Relaxed structures from a DFT study of a free-standing 0.47 nm thick (110) film of TaC (Fm-3m); 3 atomic layers

They can include metastable forms, forms that only their symmetry keeps from distorting, and reference structures, such as a clean host or a free molecule. Many lattices were held, and may come from another functional.

A film (3 C and 3 Ta atoms), relaxed in PBEsol:
6
Lattice="3.1587 0 0 0 4.4671 0 0 0 18.2" pbc="T T F"
C 0 2.234 7.523
Ta 0 0 7.701
C 1.579 0 9.1
Ta 1.579 2.234 9.1
Ta 0 0 10.499
C 0 2.234 10.677

A film (3 C and 3 Ta atoms), relaxed in r2SCAN:
6
Lattice="3.1587 0 0 0 4.4671 0 0 0 18.2" pbc="T T F"
C 0 2.234 7.512
Ta 0 0 7.69
C 1.579 0 9.1
Ta 1.579 2.234 9.1
Ta 0 0 10.51
C 0 2.234 10.688

A film (3 C and 3 Ta atoms, net moment 0.8 μB), relaxed in r2SCAN:
6
Lattice="3.1587 0 0 0 4.4671 0 0 0 18.2" pbc="T T F"
C 0 2.234 7.518
Ta 0 0 7.675
C 1.579 0 9.1
Ta 1.579 2.234 9.1
Ta 0 0 10.525
C 0 2.234 10.682
